DFT results

Calculations on the band of the O-H stretch of OH bonded to Hf (the highest in wavenumber of 3 such; one mode per cell) at the reacting site before the step Hf-O-H* + SiH(NMe2)3 → Hf-O-SiH(NMe2)2* + HNMe2 (earlier: HfCl4 binds at O-H and loses Cl as HCl, then H2O replaces the grafted group's Cl with OH, releasing HCl (three times)) on SiO2(101) (α-cristobalite, 4.9 single silanols/nm²) (cell area 1.6 nm²) with rev-vdW-DF2 (remark: not checked against measurements) yield a per-cell infrared absorption intensity for light polarized normal to the surface of 99 km/mol.